DFT-PBEsol gives a neutral missing Sn atom (VSn) in trigonal SnGe₆C (space group P3m1, #156) (32-site supercell) a DOS within ~0.4 eV of E_F of 0.186 states/eV per atom. vdW-DF-cx predicts that substitutional Zr (ZrHf) in orthorhombic Hf (space group Cmcm, #63) (3.12% Zr doping, +0.75% biaxial strain in the (10-10) plane) has a DOS within ~0.4 eV of E_F of 0.889 states/eV per atom. DFT (LDA) predicts that Mg at the Li position (MgLi) (next to 8 Li) in cubic Li₃Au (space group Fm-3m, #225) (1-in-24 replacement) has a DOS within ~0.4 eV of E_F of 0.346 states/eV per atom. DFT-PBEsol predicts that hexagonal Ca₂Cd₂AlAs (space group P-6, #174) has a DOS within ~0.4 eV of E_F of 0.291 states/eV per atom. vdW-DF-cx gives N at the B position (NB) (site 3 of 3) in orthorhombic NbW₃B₄ (space group Amm2, #38) (1-in-12 replacement) a DOS within ~0.4 eV of E_F of 0.369 states/eV per atom. DFT (LDA) gives trigonal InB₂PAs₂ (space group P3m1, #156) a DOS within ~0.4 eV of E_F of 0.110 states/eV per atom. r2SCAN+rVV10 predicts that Pb at the Fe position (PbFe) in rhombohedral Bi₂RuFeO₆ (space group R3, #146) (1-in-4 replacement) (remark: not the ground state) has a DOS within ~0.4 eV of E_F of 0.272 states/eV per atom, a spin polarisation of the electronic states near the Fermi level of -83.75 %, a total spin moment per cell of 20 Bohr magnetons and a maximum local spin moment of 3.707 Bohr magnetons. DFT-PBE gives a sheet of Ta2PdSe6 a DOS within ~0.4 eV of E_F of 0.183 states/eV per atom. DFT-PBE predicts that W substituting for Mo in MoAl5 (space group R-3c) (12.5% W) has a DOS within ~0.4 eV of E_F of 0.249 states/eV per atom. DFT-PBE gives cubic Pt₇Cu (space group Fm-3m, #225) a DOS within ~0.4 eV of E_F of 1.178 states/eV per atom. rSCAN predicts that cubic LaB₆ (space group Pm-3m, #221) has a DOS within ~0.4 eV of E_F of 0.128 states/eV per atom. r2SCAN+rVV10+SOC predicts that a neutral Ba vacancy (site 2 of 3) in Ba2TaSnO6 (space group P4/mmm) (40-atom cell) has a DOS within ~0.4 eV of E_F of 0.110 states/eV per atom. rev-vdW-DF2 gives trigonal GaAl₂ (space group P-3m1, #164) (remark: doubtful) a DOS within ~0.4 eV of E_F of 0.316 states/eV per atom. DFT-PBE gives orthorhombic CaZnCu₄O₆ (space group Pmm2, #25) a DOS within ~0.4 eV of E_F of 0.332 states/eV per atom and an enthalpy of mixing ΔH_mix from the Pmmn end members CaCu₂O₃ and ZnCu₂O₃ of 6.901 meV/atom. DFT-PBEsol predicts that a neutral Co antisite on the Ni site (CoNi) in rhombohedral CoNi (space group R-3m, #166) (32-site supercell) has a DOS within ~0.4 eV of E_F of 1.141 states/eV per atom, a spin polarisation of the electronic states near the Fermi level of -67.76 %, a total spin moment per cell of 37.57 Bohr magnetons and a maximum local spin moment of 1.734 Bohr magnetons. DFT-PBE gives orthorhombic HfN (space group Immm, #71) a DOS within ~0.4 eV of E_F of 0.295 states/eV per atom.